W₄Cr₂Al₃C₃ [#15]; r²SCAN; W 5d electron count per atom (filled states) 4.9; centre of gravity of the occupied W 5d states with respect to the Fermi energy -3.95 eV; Cr 3d electron count per atom (filled states) 5.1; centre of gravity of the occupied Cr 3d states with respect to the Fermi energy -2.48 eV; Al 3p electron count per atom (filled states) 2.2; centre of gravity of the occupied Al 3p states with respect to the Fermi energy -4.06 eV
Ba3FeSb2O9 [C2/m]; r²SCAN+U; Ba 5p electron count per atom (filled states) 5.9; centre of gravity of the occupied Ba 5p states with respect to the Fermi energy -11.95 eV; Fe 3d electron count per atom (filled states) 6.1; centre of gravity of the occupied Fe 3d states with respect to the Fermi energy -3.68 eV; Sb 5s electron count per atom (filled states) 0.7; centre of gravity of the occupied Sb 5s states with respect to the Fermi energy -9.67 eV
Ba₂V₂TeO₁₀ [#61]; r²SCAN; Te 5p electron count per atom (filled states) 1.2; mean energy of the filled tellurium 5p states measured from the valence band edge -5.00 eV; O 2p electron count per atom (filled states) 4.9; mean energy of the filled oxygen 2p states measured from the valence band edge -2.00 eV
La₆TcBr₁₀ [#2]; r²SCAN+rVV10; La 5d electron count per atom (filled states) 1.8; mean energy of the filled lanthanum 5d states measured from the valence band edge -2.92 eV; La 4f electron count per atom (filled states) 0.2; mean energy of the filled lanthanum 4f states measured from the valence band edge -2.29 eV; Tc 4d electron count per atom (filled states) 6.2; mean energy of the filled technetium 4d states measured from the valence band edge -1.39 eV
Ca5Au4Ge [P4/mmm]; r²SCAN; Au 5d electron count per atom (filled states) 9.9; centre of gravity of the occupied Au 5d states with respect to the Fermi energy -4.73 eV; Ge 4s electron count per atom (filled states) 1.8; centre of gravity of the occupied Ge 4s states with respect to the Fermi energy -8.00 eV; Ge 4p electron count per atom (filled states) 3.6; centre of gravity of the occupied Ge 4p states with respect to the Fermi energy -1.75 eV
K₂UBr₂Cl₄ [#12]; r²SCAN+U; K 3p electron count per atom (filled states) 6.0; mean energy of the filled potassium 3p states measured from the valence band edge -12.78 eV; U 6d electron count per atom (filled states) 2.2; U 5f electron count per atom (filled states) 2.8; mean energy of the filled uranium 5f states measured from the valence band edge -0.77 eV; Br 4p electron count per atom (filled states) 5.4
IrBe₂ [#63]; r²SCAN; Ir 5d electron count per atom (filled states) 8.0; centre of gravity of the occupied Ir 5d states with respect to the Fermi energy -3.28 eV
Na₆HfF₁₂ [#2]; r²SCAN; Hf 5d electron count per atom (filled states) 1.5; mean energy of the filled hafnium 5d states measured from the valence band edge -3.72 eV; F 2p electron count per atom (filled states) 5.6; mean energy of the filled fluorine 2p states measured from the valence band edge -2.14 eV
Ca₄InBi [#123]; r²SCAN; In 5s electron count per atom (filled states) 1.6; centre of gravity of the occupied In 5s states with respect to the Fermi energy -5.14 eV; In 5p electron count per atom (filled states) 4.2; centre of gravity of the occupied In 5p states with respect to the Fermi energy -0.76 eV; Bi 6s electron count per atom (filled states) 1.8; centre of gravity of the occupied Bi 6s states with respect to the Fermi energy -10.97 eV
Sc₂ZrZn₃ [#123]; r²SCAN; Sc 3d electron count per atom (filled states) 2.1; centre of gravity of the occupied Sc 3d states with respect to the Fermi energy -1.57 eV; Zr 4d electron count per atom (filled states) 3.6; centre of gravity of the occupied Zr 4d states with respect to the Fermi energy -1.63 eV; Zn 3d electron count per atom (filled states) 9.9; centre of gravity of the occupied Zn 3d states with respect to the Fermi energy -7.23 eV
Bi₄MnSe₇ [#12]; r²SCAN+rVV10; Bi 6s electron count per atom (filled states) 2.0; mean energy of the filled bismuth 6s states measured from the valence band edge -10.49 eV; Bi 6p electron count per atom (filled states) 2.3; Mn 3d electron count per atom (filled states) 5.3; mean energy of the filled manganese 3d states measured from the valence band edge -2.99 eV; Se 4p electron count per atom (filled states) 4.6
Hg₁₁Ga₄P₄Cl₁₆ [#12]; r²SCAN+rVV10; Hg 5d electron count per atom (filled states) 9.9; mean energy of the filled mercury 5d states measured from the valence band edge -6.24 eV; Ga 4s electron count per atom (filled states) 0.9; mean energy of the filled gallium 4s states measured from the valence band edge -9.09 eV; Ga 4p electron count per atom (filled states) 1.6; P 3p electron count per atom (filled states) 4.2
CoSbTe [#10]; r²SCAN; Co 3d electron count per atom (filled states) 8.0; centre of gravity of the occupied Co 3d states with respect to the Fermi energy -1.95 eV; Sb 5s electron count per atom (filled states) 1.7; centre of gravity of the occupied Sb 5s states with respect to the Fermi energy -9.46 eV; Sb 5p electron count per atom (filled states) 3.4; centre of gravity of the occupied Sb 5p states with respect to the Fermi energy -3.27 eV
BaPt₂GaSn [#129]; r²SCAN; Ga 4p electron count per atom (filled states) 2.1; centre of gravity of the occupied Ga 4p states with respect to the Fermi energy -3.21 eV; Sn 5s electron count per atom (filled states) 1.6; centre of gravity of the occupied Sn 5s states with respect to the Fermi energy -7.66 eV; Sn 5p electron count per atom (filled states) 2.9; centre of gravity of the occupied Sn 5p states with respect to the Fermi energy -3.29 eV
CaYCuAu [#38]; r²SCAN; Y 4d electron count per atom (filled states) 2.2; centre of gravity of the occupied Y 4d states with respect to the Fermi energy -2.00 eV; Cu 3d electron count per atom (filled states) 9.8; centre of gravity of the occupied Cu 3d states with respect to the Fermi energy -3.05 eV; Au 5d electron count per atom (filled states) 9.7; centre of gravity of the occupied Au 5d states with respect to the Fermi energy -5.24 eV
C₁₈H₁₃N₃O [#2]; r²SCAN+rVV10; C 2p electron count per atom (filled states) 2.8; mean energy of the filled carbon 2p states measured from the valence band edge -4.92 eV; H 1s electron count per atom (filled states) 0.7; mean energy of the filled hydrogen 1s states measured from the valence band edge -5.62 eV; O 2p electron count per atom (filled states) 4.6; mean energy of the filled oxygen 2p states measured from the valence band edge -2.80 eV
NpVF6 [Fm-3m]; r²SCAN+U; Np 6d electron count per atom (filled states) 1.1; mean energy of the filled neptunium 6d states measured from the valence band edge -6.85 eV; Np 5f electron count per atom (filled states) 3.7; mean energy of the filled neptunium 5f states measured from the valence band edge -3.05 eV; V 3d electron count per atom (filled states) 3.3; mean energy of the filled vanadium 3d states measured from the valence band edge -0.90 eV
Ca2Rh5Ga2Si [P4/mbm]; r²SCAN; Rh 4d electron count per atom (filled states) 8.5; centre of gravity of the occupied Rh 4d states with respect to the Fermi energy -2.44 eV; Ga 4s electron count per atom (filled states) 1.2; centre of gravity of the occupied Ga 4s states with respect to the Fermi energy -7.27 eV; Ga 4p electron count per atom (filled states) 2.3; centre of gravity of the occupied Ga 4p states with respect to the Fermi energy -3.35 eV
Ba₃Au₄Sn₄ [#71]; r²SCAN; Sn 5p electron count per atom (filled states) 3.2; centre of gravity of the occupied Sn 5p states with respect to the Fermi energy -2.38 eV
YZrCu₂Ga₂ [#187]; r²SCAN; Ga 4s electron count per atom (filled states) 1.2; centre of gravity of the occupied Ga 4s states with respect to the Fermi energy -6.67 eV; Ga 4p electron count per atom (filled states) 2.6; centre of gravity of the occupied Ga 4p states with respect to the Fermi energy -2.39 eV
Li3MnSbO6 [C2]; r²SCAN+U; O 2p electron count per atom (filled states) 5.1; mean energy of the filled oxygen 2p states measured from the valence band edge -2.11 eV
TiFeRhIn [#216]; r²SCAN; In 5s electron count per atom (filled states) 1.2; centre of gravity of the occupied In 5s states with respect to the Fermi energy -6.67 eV; In 5p electron count per atom (filled states) 2.6; centre of gravity of the occupied In 5p states with respect to the Fermi energy -3.13 eV
Ca₂Zn₄Ga₃Si [#115]; r²SCAN; Si 3p electron count per atom (filled states) 3.4; centre of gravity of the occupied Si 3p states with respect to the Fermi energy -3.37 eV
MgSc3S4 [I4/mmm]; r²SCAN; Sc 3d electron count per atom (filled states) 2.0; S 3p electron count per atom (filled states) 4.9; centre of gravity of the occupied S 3p states with respect to the Fermi energy -5.62 eV
Y₂Rh₄Cu₂B [#139]; r²SCAN; Y 4d electron count per atom (filled states) 2.1; centre of gravity of the occupied Y 4d states with respect to the Fermi energy -2.70 eV; Rh 4d electron count per atom (filled states) 8.4; centre of gravity of the occupied Rh 4d states with respect to the Fermi energy -2.32 eV; Cu 3d electron count per atom (filled states) 9.7; centre of gravity of the occupied Cu 3d states with respect to the Fermi energy -2.98 eV
SrLaON [#160]; r²SCAN; La 5d electron count per atom (filled states) 1.6; mean energy of the filled lanthanum 5d states measured from the valence band edge -1.56 eV; La 4f electron count per atom (filled states) 0.2; mean energy of the filled lanthanum 4f states measured from the valence band edge -0.85 eV; O 2p electron count per atom (filled states) 5.1; mean energy of the filled oxygen 2p states measured from the valence band edge -2.36 eV
PbPdO₂ (lead palladium oxide) [#74]; r²SCAN; Pb 6s electron count per atom (filled states) 1.7; centre of gravity of the occupied Pb 6s states with respect to the Fermi energy -7.41 eV; Pb 6p electron count per atom (filled states) 1.2; centre of gravity of the occupied Pb 6p states with respect to the Fermi energy -4.40 eV; Pd 4d electron count per atom (filled states) 8.5; centre of gravity of the occupied Pd 4d states with respect to the Fermi energy -3.19 eV
VPd₆Zn₅ [#65]; r²SCAN; V 3d electron count per atom (filled states) 3.8; centre of gravity of the occupied V 3d states with respect to the Fermi energy -1.58 eV; Pd 4d electron count per atom (filled states) 9.5; centre of gravity of the occupied Pd 4d states with respect to the Fermi energy -3.37 eV; Zn 3d electron count per atom (filled states) 10; centre of gravity of the occupied Zn 3d states with respect to the Fermi energy -7.43 eV
LaIrGe₃ [#107]; r²SCAN; Ge 4s electron count per atom (filled states) 1.4; centre of gravity of the occupied Ge 4s states with respect to the Fermi energy -8.82 eV; Ge 4p electron count per atom (filled states) 2.6; centre of gravity of the occupied Ge 4p states with respect to the Fermi energy -3.68 eV
Rh5Zn4Sn [P4/mmm]; r²SCAN; Sn 5p electron count per atom (filled states) 2.6; centre of gravity of the occupied Sn 5p states with respect to the Fermi energy -4.94 eV
LaYIr₂P₂O₂ [#99]; r²SCAN; La 5d electron count per atom (filled states) 1.4; centre of gravity of the occupied La 5d states with respect to the Fermi energy -4.75 eV; La 4f electron count per atom (filled states) 0.3; centre of gravity of the occupied La 4f states with respect to the Fermi energy -3.71 eV; Y 4d electron count per atom (filled states) 1.4; centre of gravity of the occupied Y 4d states with respect to the Fermi energy -4.82 eV
Cr₄P₃ [#63]; r²SCAN; Cr 3d electron count per atom (filled states) 5.1; centre of gravity of the occupied Cr 3d states with respect to the Fermi energy -2.41 eV; P 3p electron count per atom (filled states) 3.8; centre of gravity of the occupied P 3p states with respect to the Fermi energy -4.30 eV